Computed values

compound  system  functional  remark  Al-C separation at the saddle point for the dissociating bond [angstrom]  transition-state imaginary-mode wavenumber with immobile slab atoms, sign dropped [cm-1]  net adsorbate charge at the transition state from Bader analysis [e]  zero-point energy correction to the forward activation energy [eV]
reaction Al(CH3)2Cl* → Al(CH3)Cl* + CH3* on Al-terminated RuAl(100) precovered with 2.5 Me-amd per nm²  1.61 nm² cell, Me-amd: N,N'-dimethylacetamidinate  rev-vdW-DF2  the layer rearranges into a higher form than its reference, and a lower one may exist  3.57  192  -0.54  -0.04
reaction Al(Me-amd)(C2H5)2* → Al(Me-amd)(C2H5)* + C2H5* on Al/Cu-terminated θ-CuAl2(101)  Me-amd: N,N'-dimethylacetamidinate  rev-vdW-DF2  -  2.42  45  -0.29  -0.01